Simulation summary

Crystal, Symmetry, Case, Method, Substitution energy [eV]
Sb2AsS2, C2/m, "Na substituting for Sb (5-fold site), 1 in 12", r²SCAN+D3(BJ), -0.71